{"compound": "the gas-phase reaction TiF3Cl → TiF2Cl + F", "method": "PBE0-D3(BJ)", "r(Ti-F), leaving ligand, reactant geometry [Å]": 1.737, "total Wiberg-Mayer bond order to the leaving ligand": 0.92, "relaxed force constant of the cleaved bond, before cleavage [N/m]": 476, "Q_Bader(L), L = leaving ligand, reactant geometry [e]": -0.61, "D_e (frozen fragment geometries) [kJ/mol]": 569}